Computed values

Y<sub>3</sub>Ge<sub>5</sub> [#43]
functional: r2SCAN
E<sub>form</sub>: -0.77 eV atom⁻¹

Nb<sub>3</sub>As<sub>2</sub>Te<sub>2</sub> [#164]
functional: r2SCAN+rVV10
E<sub>form</sub>: -0.65 eV atom⁻¹

Zr<sub>2</sub>Nb<sub>3</sub>Co<sub>4</sub>CuSn<sub>5</sub> [#119]
functional: r2SCAN
E<sub>form</sub>: -0.38 eV atom⁻¹

InGaS<sub>2</sub> [#10]
functional: r2SCAN+rVV10
E<sub>form</sub>: -0.68 eV atom⁻¹

BiB<sub>3</sub>O<sub>6</sub> [#4]
functional: r2SCAN
E<sub>form</sub>: -2.29 eV atom⁻¹

NaCaBiTi<sub>3</sub>O<sub>3</sub>F<sub>12</sub> [#9]
functional: r2SCANh
E<sub>form</sub>: -3.44 eV atom⁻¹

Ba<sub>5</sub>Pd<sub>4</sub>S [#71]
functional: r2SCAN
E<sub>form</sub>: -0.92 eV atom⁻¹

MgGaAlSiN<sub>4</sub> [#82]
functional: r2SCAN
E<sub>form</sub>: -1.22 eV atom⁻¹